Calculated properties

orthorhombic CuPd₂Ca₂ (Fdd2) / r2SCAN / real part of the dielectric constant at a wavelength of 633 nm -2.8 / imaginary dielectric function ε2(633 nm) 11